Q: What does PBEsol give for CaZn3Ta4N4O8 in P-42m (remark: doubtful: the cell and its end members may not have kept one structure)?
A: The ΔE_mix vs. I4/mcm CaTaNO2 and I4/mcm ZnTaNO2 is 1.160 meV atom⁻¹.